formula & system & method & remark & result \\
\hline
amorphous InGaZnO4 (cooled at 3 K/ps) & O atom (bonded to 1 In, 1 Ga and 1 Zn; 2.82 Å from the defect) at an O vacancy holding one H (charge +1; as H on metal; the missing O was bonded to 3 In; nearest metals In at 2.1 Å, In at 2.1 Å, In at 2.2 Å, Zn at 2.9 Å and Ga at 3.4 Å) & HSE06 on r2SCAN geometries & such values missed their lab check; a learned potential made the glass & ¹⁷O QCC (C_Q) 5.52 MHz \\
In-Ga-Zn oxide (amorphous, 5:1:6 metal atomic ratio) & O atom (bonded to 3 In and 1 Zn at 2.07 to 2.22 Å), melt-quench model no. 3, without defects & HSE06 on r2SCAN geometries & such values missed their lab check; a learned potential made the glass & ¹⁷O QCC (C_Q) 3.08 MHz \\
amorphous Ga-Zn mixed oxide with a molar Ga-to-Zn ratio of 1:1 & O atom (bonded to 2 Ga and 1 Zn at 1.85 to 1.94 Å), melt-quench model no. 1, without defects & r2SCAN with semicore states & such values missed their lab check; a learned potential made the glass & ¹⁷O QCC (C_Q) 4.64 MHz \\
amorphous In-Zn oxide (In:Zn = 1:3) & O atom (bonded to 1 In and 3 Zn; 3.90 Å from the defect) at interstitial H (charge +1; as a hydroxyl; nearest metals Zn at 2.4 Å, Zn at 2.5 Å, Zn at 2.6 Å, In at 2.7 Å and Zn at 2.8 Å) & HSE06 on r2SCAN geometries & such values missed their lab check; a learned potential made the glass; includes a lasting rearrangement of the glass & ¹⁷O QCC (C_Q) 1.90 MHz \\
In-Ga-Zn oxide (amorphous, 3:1:2 metal atomic ratio) & O atom (bonded to 3 In and 1 Zn; 3.72 Å from the defect) at interstitial H (charge +1; as a hydroxyl; nearest metals Zn at 2.4 Å, In at 2.5 Å, In at 2.7 Å, Ga at 3.0 Å and In at 3.0 Å) & LAK on r2SCAN geometries & such values missed their lab check; a learned potential made the glass; the sign means little, as η is near 1 & ¹⁷O QCC (C_Q) -2.54 MHz \\
amorphous In-Ga-Zn oxide (In:Ga:Zn = 1:3:6) & O atom (bonded to 4 Zn; 3.36 Å from the defect) at an O vacancy holding two H (charge +2; as one H on metal and a hydroxyl; the missing O was bonded to 1 Ga and 3 Zn; nearest metals Ga at 1.7 Å, Zn at 2.0 Å, Zn at 2.1 Å, Zn at 2.4 Å and Ga at 3.3 Å) & LAK on r2SCAN geometries & such values missed their lab check; a learned potential made the glass; includes a lasting rearrangement of the glass; the sign means little, as η is near 1 & ¹⁷O QCC (C_Q) 1.70 MHz \\
amorphous Ga-Zn mixed oxide with a molar Ga-to-Zn ratio of 2:1 & O atom (bonded to 3 Ga at 1.81 to 1.90 Å), melt-quench model no. 1, without defects & DFT-r2SCAN & such values missed their lab check; a learned potential made the glass & ¹⁷O QCC (C_Q) 5.99 MHz; quadrupolar asymmetry 0.43 \\
amorphous In-Ga mixed oxide with a molar In-to-Ga ratio of 3:1 & O atom (neighbours Ga at 2.01 Å (which has 5 O), In at 2.18 Å (6 O), In at 2.18 Å (5 O), In at 2.19 Å (6 O); 3.07 Å from the defect) at an O vacancy (charge +2; the missing O was bonded to 3 In and 1 Ga; nearest metals Ga at 1.9 Å, In at 2.3 Å, In at 2.5 Å, In at 2.5 Å and In at 3.4 Å) & LAK on r2SCAN geometries & such values missed their lab check; a learned potential made the glass; includes a lasting rearrangement of the glass; the sign means little, as η is near 1 & ¹⁷O QCC (C_Q) 1.68 MHz; quadrupolar asymmetry 0.95 \\
In-Ga-Zn oxide (amorphous, 5:1:3 metal atomic ratio) & O atom (of a hydroxyl; neighbours In at 2.14 Å (which has 5 O), In at 2.20 Å (6 O), In at 2.60 Å (5 O); H at 1.000 Å; 1.0 Å from the defect) at an O vacancy holding two H (charge +2; as one H on metal and a hydroxyl; the missing O was bonded to 3 In and 1 Zn; nearest metals In at 2.1 Å, In at 2.1 Å, In at 2.6 Å, Zn at 2.7 Å and In at 3.6 Å) & DFT-r2SCAN & such values missed their lab check; a learned potential made the glass; includes a lasting rearrangement of the glass & ¹⁷O QCC (C_Q) -4.60 MHz; quadrupolar asymmetry 0.53 \\
amorphous In-Ga-Zn oxide (In:Ga:Zn = 2:1:1) & O atom (bonded to 1 In, 1 Ga and 1 Zn; 3.43 Å from the defect) at interstitial H (charge -1; as H on metal; nearest metals In at 1.7 Å, In at 2.1 Å, Zn at 2.5 Å, In at 3.2 Å and In at 3.4 Å) & HSE06 on r2SCAN geometries & such values missed their lab check; a learned potential made the glass; usually not the lowest form at this charge; includes a lasting rearrangement of the glass; the sign means little, as η is near 1 & ¹⁷O QCC (C_Q) 4.25 MHz \\
In-Ga-Zn oxide (amorphous, 1:1:4 metal atomic ratio) & O atom (bonded to 1 Ga and 2 Zn; 3.56 Å from the defect) at an O vacancy holding one H (charge -1; as H on metal; the missing O was bonded to 1 Ga and 2 Zn; nearest metals Ga at 1.9 Å, Zn at 2.0 Å, Zn at 2.5 Å, Zn at 3.5 Å and Zn at 3.6 Å) & LAK on r2SCAN geometries & such values missed their lab check; a learned potential made the glass; metals trap two of the electrons, and in HSE06 such forms are almost never as stable as charge +1; includes a lasting rearrangement of the glass & ¹⁷O QCC (C_Q) 3.53 MHz \\
In-Ga-Zn oxide (amorphous, 1:3:2 metal atomic ratio) & O atom (bonded to 1 In and 2 Ga; 2.62 Å from the defect) at an O vacancy holding one H (charge -1; as H on metal; the missing O was bonded to 2 In and 1 Ga; nearest metals In at 1.4 Å, In at 1.8 Å, Ga at 2.3 Å, Zn at 3.4 Å and Zn at 3.4 Å) & HSE06 on r2SCAN geometries & such values missed their lab check; a learned potential made the glass; metals trap two of the electrons, and in HSE06 such forms are almost never as stable as charge +1 & ¹⁷O QCC (C_Q) -6.43 MHz \\